Computed values

According to hybrid DFT (HSE06), NdPmF6 (P321, No. 150) (remark: 4f levels left out) has a calculated least direct gap of 10.04 eV.

At the hybrid DFT (HSE06) level, Ba6Cd2As2S5 (R-3m) shows a calculated least direct gap of 1.46 eV.

At the hybrid DFT (HSE06) level, Ba2PdHfO5 (P4/mmm) shows a calculated least direct gap of 3.38 eV, a calculated band gap with spin-orbit coupling of 3.32 eV, a density of 7.73 g/cm³ and an energy above competing phases of 15 meV/atom.

According to hybrid DFT (HSE06), ordered Mg0.25Hg0.75Se (P-43m, No. 215) has a calculated least direct gap of 0.76 eV.

According to hybrid DFT (HSE06), YPtSbO6 (P-31c) has a calculated least direct gap of 4.24 eV.

According to hybrid DFT (HSE06), GdLuO3 (R-3, No. 148) has a calculated least direct gap of 5.82 eV.

According to r²SCAN+U, SmVO3 (Pnma) (remark: 4f levels left out) has a calculated least direct gap of 1.31 eV.

According to hybrid DFT (HSE06), Ag8MnGa7O8SeS7 (P1) has a calculated least direct gap of 0.90 eV.